| Crystal | Space group | Case | Method | Result | observed |
|---|---|---|---|---|---|
| pyrite-type CdS$_{2}$ | Pa$\bar{3}$, no. 205 | +3% uniaxial strain along [111] | PBEsol | wavenumber of the lowest-lying optical phonon at the Brillouin zone centre (negative if imaginary) 50.71 cm-1; orientationally averaged electronic relative permittivity ε$_{r}$,∞ 8.079; static refractive index n(0) averaged over directions 2.842 | - |
| ErCuSn | F-43m | on the lattice of ErAuSn | PBEsol | ⟨d$_{NN}$⟩ 2.883 Å; mean distance d$_{avg}$ of the 8 nearest atoms from the Cu site 2.883 Å | - |
| hexagonal tantalum monophosphide | P$\bar{6}$m2, no. 187 | at 2.5 GPa | PBEsol | N(E) within ~0.2 eV of E$_{F}$ 0.145 states/eV per atom | - |
| Au | I4/mmm | - | LDA | lattice constant a 3.434 Å; c lattice constant 2.852 Å; mass density 19.45 g/cc; ⟨d$_{NN}$⟩ 2.816 Å | Au (fcc, Fm-3m): density 19.32 g/cm³ (273 K) |